DFT-r2SCAN gives BiSc3(BO3)4 (R32) an average QTAIM atomic volume of Bi of 17.8 Å3, an average QTAIM atomic volume of Sc of 8.4 Å3, an average QTAIM atomic volume of B of 1.5 Å3 and an average QTAIM atomic volume of O of 14.2 Å3. r2SCAN+U predicts that CoF2 (Pbcn) has an average QTAIM atomic volume of Co of 9.2 Å3 and an average QTAIM atomic volume of F of 12.7 Å3. DFT-r2SCAN predicts that Y2Ni3PtGe4 (P-4m2) has an average QTAIM atomic volume of Y of 15.0 Å3, an average QTAIM atomic volume of Ni of 14.3 Å3, an average QTAIM atomic volume of Pt of 21.9 Å3 and an average QTAIM atomic volume of Ge of 17.0 Å3. r2SCAN+rVV10 predicts that Rb3Ca2I2Cl5 (I4/mmm) has an average QTAIM atomic volume of Rb of 30.3 Å3, an average QTAIM atomic volume of Ca of 12.7 Å3, an average QTAIM atomic volume of I of 60.2 Å3 and an average QTAIM atomic volume of Cl of 34.3 Å3.